Computed values

| Compound | Symmetry | Case | Functional | Remark | Result |
|---|---|---|---|---|---|
| Au | Fm-3m | Hf on Au's site at the coherent twin boundary on (111) | r2SCAN (VASP) | - | Bader charge of Hf (on the site nearest the fault plane) 2.0 e; shortest Hf-Au distance (on the site nearest the fault plane) 2.890 Å; displacement of Hf off its site (on the site nearest the fault plane) 0.00 Å; Bader charge of Hf (far from the fault) 2.0 e; shortest Hf-Au distance (far from the fault) 2.890 Å; displacement of Hf off its site (far from the fault) 0.00 Å |
| clean (0001) surface of β-Si3N4 | - | Hf atom (in C11H22HfN3; bonded to 3 N and 5 C, and to N of the surface) of reacted HfCp(NMe2)3 (split into C11H22HfN3 (on N and Si) and H (on N)), surface coverage 0.67 nm⁻² | r2SCAN on r2SCAN+rVV10 geometries | the surface is metastable, as it has a lower form; other products may be lower | Bader charge of Hf (ground state) 2.30 e; Bader charge of Hf (with the core hole, counting its charge) 2.20 e; adsorbate's gain of Bader electrons with the core hole (which overstates the charge transfer) 0.26 |
| HfSiO4 | I41/amd | Al on Si's site next to Al on Si's site, charge 0 | r2SCAN meta-GGA | - | Bader charge of Hf (one atom 3.0 Å from the defect's centre) 2.69 e; Bader charge of O (mean over 2 atoms 3.4 Å from the defect's centre) -1.44 e; Bader charge of Hf (one atom 4.0 Å from the defect's centre) 2.73 e; Bader charge of O (one atom 4.1 Å from the defect's centre) -1.48 e; Bader charge of O (one atom 4.2 Å from the defect's centre) -1.48 e; Bader charge of Hf (one atom 4.3 Å from the defect's centre) 2.71 e |
| TiN(111), with a full layer of O in the places of the next N, and H on one O in three | - | Hf atom (in C12H35HfN4; bonded to 4 N, and to O of the surface) of reacted Hf(NEtMe)4 (turned into C12H35HfN4 (with H3 from the slab, on O)), coverage 0.62 per nm² | r2SCAN on r2SCAN+rVV10 geometries | an idealized termination; other products may be lower | Bader charge of Hf (ground state) 2.46 e; Bader charge of Hf (with the core hole, counting its charge) 2.20 e; adsorbate's gain of Bader electrons with the core hole (which overstates the charge transfer) 1.06 |